DFT results

With r²SCAN, we obtain for ScHfGe2 [Amm2] an energy of formation of -0.79 eV/atom.